Simulation summary

We ran SCAN on monoclinic BiPd (P2₁/c, No. 14) (remark: doubtful: it includes the strain energy of another functional's geometry) and found that its energy of formation is -0.22 eV/atom.
We ran PBEsol on orthorhombic Ir₅Co₃Al₈ (Pmmm, No. 47) and found that its energy of formation is -0.83 eV/atom.
We ran PBE on orthorhombic VRe₂Sn (Ama2, No. 40) and found that its energy of formation is 0.25 eV/atom.
When monoclinic Cd₃HgTe₂Se₂ (Pm, No. 6) is calculated with r2SCAN (remark: doubtful: it includes the strain energy of another functional's geometry), the energy of formation is -0.54 eV/atom.
We ran SevenNet-0+D3(BJ) (machine-learned potential) on zincblende BeO and found that its energy of formation is -2.80 eV/atom. Experiment gives BeO (P63mc) a formation enthalpy of -609.4 kJ/mol (298 K).
When orthorhombic Co₄Pd (Cmcm, No. 63) is calculated with PBE, the energy of formation is 0.02 eV/atom.
We ran revPBE on hexagonal BaSnS₃ (P6₃/mmc, No. 194) and found that its energy of formation is -1.08 eV/atom.
We ran PBEsol on monoclinic Pt₂Ni₂SiGe₃ (Pm, No. 6) and found that its energy of formation is -0.50 eV/atom.
When tetragonal Fe₄In₃C₂ (P4/mmm, No. 123) is calculated with PBE, the energy of formation is 0.54 eV/atom.
We ran AM05 on tetragonal Hg₅S₃Se₂ (I-4m2, No. 119) and found that its energy of formation is -0.17 eV/atom.
When alpha-Ge₃N₄ is calculated with PBEsol (remark: doubtful), the energy of formation is -0.20 eV/atom. Experiment gives Ge3N4 (phase not stated) a formation enthalpy of -15.1 kcal/mol (298 K).
We ran LDA on rhombohedral WC (R3m, No. 160) (remark: doubtful: it includes the strain energy of another functional's geometry) and found that its energy of formation is -0.02 eV/atom. Measurements on WC (simple hexagonal metal sublattice, P-6m2) find a formation enthalpy of -41 kJ/mol (298 K).
We ran LDA on orthorhombic FeCoPtRh (Pmmm, No. 47) and found that its energy of formation is -0.06 eV/atom.
When an atomically thin sheet of NbSnS₄ is calculated with MACE-MPA-0 (machine-learned potential), the energy of formation is -0.62 eV/atom.
When hexagonal Cd₂AsI (P-6m2, No. 187) is calculated with PBEsol, the energy of formation is -0.17 eV/atom.
We ran PBE+D3 on tetragonal KLaAu₄O₈ (I-4, No. 82) (remark: doubtful: it includes the strain energy of another functional's geometry) and found that its energy of formation is -1.01 eV/atom.
When A15 Ta₃Si (Pm-3n, No. 223) is calculated with BLYP, the energy of formation is -0.10 eV/atom. In experiments on Ta3Si (P42/n), the formation enthalpy is -36.9 kcal/mol (298 K).
We ran TPSS on GeSb2Te4 (R3m) (remark: doubtful: it includes the strain energy of another functional's geometry) and found that its energy of formation is -0.11 eV/atom. As measured, GeSb2Te4 (phase not stated) has a formation enthalpy of -92 kJ/mol, or -0.136 eV/atom.
When K2PbBr6 (P4/mnc) is calculated with PBE+D3(BJ) (remark: doubtful: it includes the strain energy of another functional's geometry), the energy of formation is -1.34 eV/atom.
We ran PBEsol on tetragonal LiSnO₃ (P4mm, No. 99) and found that its energy of formation is -1.33 eV/atom.
When tetragonal PtMn (P4/mmm, No. 123) is calculated with PBE (remark: doubtful: it includes the strain energy of another functional's geometry), the energy of formation is -0.54 eV/atom.
When In2AlP3 (P3m1) is calculated with rSCAN (remark: doubtful: it includes the strain energy of another functional's geometry), the energy of formation is -0.47 eV/atom.
When La3Pb (Pm-3m) is calculated with LDA, the energy of formation is -0.46 eV/atom.
We ran PBEsol on rhombohedral InGaAsP (R3m, No. 160) and found that its energy of formation is -0.22 eV/atom.
We ran PBE on orthorhombic PdNiSi (Amm2, No. 38) (remark: doubtful: it includes the strain energy of another functional's geometry) and found that its energy of formation is -0.55 eV/atom.
When orthorhombic NbWTaSi₆ (Fmm2, No. 42) is calculated with revTPSS (remark: doubtful: it includes the strain energy of another functional's geometry), the energy of formation is -0.56 eV/atom.
We ran revPBE on monoclinic V₃Mn₃Pb₂ (Pm, No. 6) (remark: doubtful: it includes the strain energy of another functional's geometry) and found that its energy of formation is 0.32 eV/atom.
When InAlS3 (P63/mmc) is calculated with PBE (remark: doubtful: it includes the strain energy of another functional's geometry), the energy of formation is -0.72 eV/atom.
We ran PBEsol on monoclinic In₄Ga₂PAs₅ (C2, No. 5) and found that its energy of formation is -0.22 eV/atom.
We ran rev-vdW-DF2 on monoclinic FeNiBr₄ (C2/m, No. 12) and found that its energy of formation is -0.61 eV/atom.
When cubic K₂AgGaF₆ (Fm-3m, No. 225) is calculated with PBE (remark: doubtful: it includes the strain energy of another functional's geometry), the energy of formation is -2.39 eV/atom.
When YInP2 (P4/mmm) is calculated with rVV10, the energy of formation is -0.74 eV/atom.